DFT results

At the DFT-r2SCAN level, orthorhombic FeAs4 (space group C222_1, No. 20) shows a hole mass (along a) of 0.91 m_e, a hole mass (along c) of 1.4 m_e and a hole mass (along b) of 4.1 m_e.